DFT results

Within LDA, KYO2 (potassium yttrium oxide) in P63/mmc is found to have a computed band gap of 3.95 eV.